Computed values

Formula & Symmetry & System & Theory & Remark & Result \\
\hline
intermediate of HF-mediated Si-N bond scission in Si(NH$_2$)$_3$-NH$_2$ (silicon nitride cluster model) in aqueous solution & - & 4 further explicit waters, etchant at 1 mol/L, associative path; at this point: adduct & B3LYP-D4/C-PCM & - & length of the Si–N bond to the leaving group 2.011 Å; length of the new Si-F bond 1.717 Å; angle between the newly bound group and the leaving group at the reaction center 179 degrees \\
bilayer of GaSe-type Ga2SSe (S-Ga-Ga-Se from the bottom) on PtSe2 in AbC BaaB stacking & - & stacking listed bottom to top, anions in uppercase, layers strained to a common in-plane lattice constant & DFT-LDA & not checked against measurements & calculated VBM–CBM gap 1.1 eV \\
H loss from SiHCl$_3$* to give SiCl$_3$* and H* on the Si-terminated (10$\bar{1}$2) facet of TaSi$_2$ already carrying 7.9 Si adatoms per nm² & - & surface cell area 1.53 nm² & RPBE//rev-vdW-DF2 & not checked against measurements & reaction energy with each species adsorbed separately -0.09 eV \\
zinc-blende AsGa & No. 216 & C on the As site next to a vacancy on the Ga sublattice, spin magnetic moments of 2 and 1 μB in charge states -2 and -3, respectively & HSE06 hybrid DFT & the pair isn't bound at some charges; such barriers missed their lab check, and real ones can be far lower & classical barrier for electron capture at charge state -2 (configuration-coordinate diagram) 0.16 eV; activation barrier for capture of an electron at charge -2, Marcus model 0.35 eV; Marcus activation energy for hole capture by the defect in charge state -3 0.33 eV \\
hexagonal La$_2$O$_3$(0001) hydroxylated to 10.0 OH groups per nm² & - & band of the bend of OH bonded to three La (mixed with the bend of OH bonded to two La; the 2nd highest in wavenumber of 3 such; 2 modes per cell) at the reacting site before the step O-H* + MoO2Cl2 → O-MoO2Cl* + HCl, cell area 1.2 nm² & r²SCAN+rVV10 & not checked against measurements; one of several forms of this termination & infrared intensity per cell for polarization perpendicular to the surface 29 km/mol \\
a-GaZnO (Ga:Zn = 1:1) & - & Zn atom (neighbours O at 1.90, 1.95 and 2.05 Å; nearest metal Zn at 2.85 Å; 2.08 Å from the defect) with the most spin in its sphere at an O vacancy holding one H (charge 0; as H on metal; the missing O was bonded to 1 Ga and 2 Zn; nearest metals Ga at 1.7 Å, Zn at 2.0 Å, Zn at 2.1 Å, Ga at 2.9 Å and Zn at 3.3 Å) & LAK on r²SCAN geometries & a learned potential made the glass; it may ionize in a larger cell; this form is never the stable one in HSE06 & s-projected atomic spin population (PAW sphere) 0.121 electrons; p-orbital spin population in the atom's PAW sphere 0.079 electrons; d-projected spin population within the atomic PAW sphere -0.012 electrons \\
a shorted capacitor of wurtzite AlN (0001) between Ti-ended TiN(111) electrodes & - & 8 cation planes thick, rock-salt TiN strained to fit the film, abrupt single-domain model, with 1/3 N added for each outermost cation at its top interface, polarized away from the top interface, at the interface that the polarization points toward & r²SCAN+rVV10 & not checked against measurements; the film reconstructed here & height of the first electrode layer above the film's outermost cations 2.27 Å; rumpling of the electrode's first atomic plane 0.00 Å; area-normalized Bader charge of the adjacent half-electrode 4.46 e/nm²; average net Bader charge of the outermost N in the film -2.41 e; furthest extent of the film's nitrogen beyond its last cation layer towards the electrode -0.62 Å \\
fluorinated (001) surface of monoclinic HfO$_2$ with a bridging F coverage of 7.6 nm⁻² & - & surface O atom (bonded to 2 Hf, and to Si of the adsorbate; level with the adsorbate-free surface's top heavy atom) beside reacted SiCl4 (split into Cl3Si (on Hf and O) and Cl (on Hf)), coverage = 0.95/nm2 & HSE06 ΔSCF on r²SCAN+rVV10 geometries & its lab check passed, but had no case like this; one of several forms of this termination; the surface is metastable, as it has a lower form; other products may be lower & BE(O 1s) relative to E$_{vac}$ of the surface prior to adsorption (single-line experimental calibration) 537.69 eV; O 1s binding energy shift relative to the substrate peak 1.21 eV \\
reaction NiCp(NO)* → Ni(cyclo[CCHCHCHCH])(NO)* + H* on Ni/Si-terminated NiSi(111) precovered with 1.9 (Cp) per nm² & - & surface cell area 1.54 nm² & RPBE//rev-vdW-DF2 & the clean surface's cell may differ in width & ΔE$_{TS}$ relative to the clean surface (gas-phase reference for both) 0.04 eV \\
F-43m AlSb with [O_Sb] = 1.1×10²¹ cm⁻³ (6.25% of Sb sites) & - & neutral dopant superlattice, lattice fixed at the undoped r2SCAN+rVV10 value, 3m site, without SOC & TASK on r²SCAN geometries & not checked against measurements & ΔE$_V$ on doping (host-core aligned) -0.031 eV; valence-band-edge spectral weight after doping 65 %; O character of the VBM 0.9 %; exchange splitting of the valence band maximum (minority minus majority spin) -0.037 eV; shift of the conduction band minimum on doping, referenced to the host atomic cores -0.005 eV; retained spectral weight at the conduction band minimum (CBM) 68 % \\
cubic O$_3$Sc$_2$ & No. 206 & Al on the Sc site next to N on the O site, ground-state configuration in each charge state & r2SCAN meta-GGA & the supercell may bias an open shell's anisotropy; not checked against measurements & min eig(P$_{ij}$), elastic dipole tensor, q = +2, E$_F$ − E$_{VBM}$ = 0 (positive for expansion) -8.2 eV; second-largest principal value of the elastic dipole tensor P$_{ij}$ at q = +2 with the Fermi level at the valence band edge (positive sign for expansion) -0.6 eV; largest elastic dipole eigenvalue at charge +2, Fermi energy at the valence-band maximum (positive if the lattice expands) 7.1 eV \\
GaN(0001) with a mixed termination of 75% Ga–NH$_2$ and 25% Ga–NH$_3$, after Br replaces 5.7 × 10¹⁴ NH$_2$ per cm² & - & 1.05 nm² surface cell & r²SCAN+rVV10 & a rebuilt layer, which a real surface needn't reach; the polar slab has an unscreened field & number of back bonds broken in the simulation cell 3 \\
CF$_3$C(O)O on Rh(100) & - & - & r²SCAN+rVV10//rev-vdW-DF2 & the same calculation in rev-vdW-DF2 missed its lab check & E$_f$ (vs. H$_2$O(g), CH$_4$(g), HF(g), H$_2$(g)) 3.77 eV \\
hydroxylated α-Al2O3(0001), with 15.3 bridging OH per nm² & - & reaction O-H* + Y(MeCp)3 → O-Y(MeCp)2* + MeCpH (first ligand exchange), 1.37 nm² cell & HSE06-D3(BJ)//r²SCAN+rVV10 & not checked against measurements & reaction energy after byproduct desorption, relative to the separated reactants -0.26 eV; net energy change from isolated reactants to isolated products at the most favorable site examined -0.87 eV; pre-desorption reaction energy E$_{rxn}$ (vs. separated reactants) -0.83 eV; desorption energy of the gas-phase product 0.57 eV \\
B$_2$Ti & No. 191 & AlB$_2$ structure, under uniaxial tensile stress along [2$\bar{1}$$\bar{1}$0] & DFT (PBEsol) & - & tensile stress (true) at 15% extension 65.1 GPa; tensile stress (true) at 17.5% extension 70.2 GPa \\
initially bare Si(111), with adatoms and rest atoms (2×2), then modified (added H: 1.3 per nm²) & - & recoil ejection of SiH from the surface, COM kick to SiH along the outward normal, E$_{recoil}$ = 9.114 eV, 3 Si-Si bonds to slab, group's Si at depth 1.49 Å from topmost atom, A$_{cell}$ = 1.54 nm², T = 0 K, one run & r²SCAN molecular dynamics & - & normal kinetic energy of SiH at 7.05 fs 8.09 eV; normal kinetic energy of SiH at 14.73 fs 5.67 eV; normal kinetic energy of SiH at 23.81 fs 3.42 eV; normal kinetic energy of SiH at 35.09 fs 2.17 eV; normal kinetic energy of SiH at 50.49 fs 1.30 eV; normal kinetic energy of SiH at 70.29 fs 0.71 eV \\
Ge & Fd-3m & ordered alloy with Se on 1 of 16 Ge sites, neutral Ge15Se cell of symmetry F-43m, in tension along [111], other stresses relaxed & r2SCAN meta-GGA & - & tensile stress (true) at 15% extension 9.77 GPa; tensile stress (true) at 16.2% extension 10.1 GPa; tensile stress (true) at 17.5% extension 10.2 GPa; tensile stress (true) at 20% extension 10.1 GPa; tensile stress (true) at 22.5% extension 8.78 GPa \\
a-InZnO (In:Zn = 1:1) & - & In atom (with a share of the trapped electrons; neighbours O at 2.22, 2.27, 2.29 and 2.58 Å; H at 2.02 Å; nearest metal Zn at 2.79 Å; 1.53 Å from the defect) at an O vacancy with one H 2.3 Å away (charge -1; as H on metal; the missing O was bonded to 1 In and 3 Zn; the metals nearest to the vacant site are In at 1.5 Å, Zn at 1.7 Å, Zn at 1.9 Å, Zn at 2.4 Å and Zn at 3.4 Å) & r2SCAN meta-GGA & a learned potential made the glass; it may ionize in a larger cell; metals trap two of the electrons, and in HSE06 such forms are almost never as stable as charge +1 & s-electron gain inside the atomic sphere vs. the same atom with no defect 0.14 \\
amorphous-phase Y$_2$Si$_2$O$_7$ & - & one Kr atom, at one cell's bottleneck, in a ring of 2 Y, 5 Si and 7 O atoms, centred 1.41 Å from the nearest atom of the undisturbed glass, closest contact Kr to O 2.57 Å & rev-vdW-DF2 on r²SCAN+rVV10 geometries & not checked against measurements; a learned potential made the glass; bonds of the glass change; a lower path may be missing & activation energy of permeability (peak of the lowest-barrier path across the glass, gas-phase reference) 4.04 eV; diffusion activation energy E$_D$ (maximum along the most favourable pathway through the glass, measured from the most stable site) 3.10 eV \\
interstitial Y in a-SiCN:H with 21 at.% H & - & q = +1, mean over supercells & DD-PBE0 on r²SCAN geometries & not checked against measurements; the glass is a bond-switching model; the guest binds to a flaw of the glass in some cells; the glass settles at the lowest site, which raises the barrier; a lower path may be missing & barrier to diffuse 10 Å from its lowest-energy site 3.74 eV \\
Ru(cyclohexa-1,3-diene)_ads → Ru(cyclo[CH$_2$CHCHCHCHCH])_ads + H_ads on the (10$\bar{1}$5) facet of ruthenium & - & chd: 1,3-cyclohexadiene & harmonic transition-state theory on rev-vdW-DF2 & this method missed its lab check on barriers; an adsorbate's ring lies on the surface, and has nearly left its metal & 300 °C reverse rate constant per site at unit coverages, log10(k/s⁻¹) 6.3 \\
P & No. 64 & black phosphorus structure, a < c < b, uniaxial tension along [100], other stresses relaxed & r²SCAN+rVV10 & - & tensile stress (true) at 1% extension 1.74 GPa; tensile stress (true) at 2.5% extension 4.04 GPa; tensile stress (true) at 5% extension 7.13 GPa; tensile stress (true) at 7.5% extension 9.32 GPa; tensile stress (true) at 10% extension 11.1 GPa; tensile stress (true) at 12.5% extension 12.9 GPa \\
O$_2$Ru & No. 136 & one Ar atom captured by the Ru monovacancy, Ar adjacent to 6 O & RPBE on rescaled r²SCAN geometries & not checked against measurements; run without spin, though r2SCAN would give the crystal moments; the small cell strains the interstitial, raising its energy & E$_b$ of interstitial Ar to the vacancy (no ZPE, E$_b$ > 0 for attraction) 4.28 eV; E$_b$(Ar–vacancy) for interstitial Ar (positive = bound, incl. r²SCAN ZPE) 4.29 eV \\
rearranged form of bare monoclinic ZrO2(001), after replacing 2.8 O per nm² by S & - & 1.07 nm² surface cell & RPBE//r²SCAN+rVV10 & - & shift of the vacuum level from the unmodified surface, relative to the potential deep in the slab 0.53 eV \\